{"formula": "lead metaantimonate", "sg": "C2/m, #12", "xc": "DFT (r2SCAN)", "hole effective mass (harmonic mean over directions) [m0]": 1.198, "Hill-averaged shear modulus GH [GPa]": 44.49, "E_VRH [GPa]": 115.1, "νH": 0.293, "longitudinal wave velocity of the polycrystalline aggregate [km/s]": 4.792}
{"formula": "K2Mg2SbBi", "sg": "P4mm, #99", "xc": "r2SCAN+rVV10", "remark": "doubtful", "hole effective mass (harmonic mean over directions) [m0]": 0.313}